Simulation summary

GGA-PBEsol predicts that Ce2SrPbO6 (R3) has a calculated lowest direct band-gap energy E_dir of 1.946 eV.